Computed values

With transition-state theory on r²SCAN+rVV10 (no better than guessing on published processes), we obtain for the initial uptake of bis(2,4-dimethylpentadienyl)ruthenium with no inhibitor on bare Pt(111) vs. a-SiO2 (4.1 OH/nm²) (precursor pressure of 10 Pa) (remark: this method missed its lab check on sticking probabilities; first steps on ideal surfaces, not a film's selectivity; one patch of a glass that a learned potential made; the slab has a lower form; this approach missed its lab check on selectivity; uptake on Pt(111) may be too high; uptake on SiO2 is rough) a log10 of the uptake rate on Pt(111) over that on SiO2 (150 °C) of 9.6, a log10 of the uptake rate on Pt(111) over that on SiO2 (250 °C) of 7.8 and a log10 of the uptake rate on Pt(111) over that on SiO2 (350 °C) of 7.3.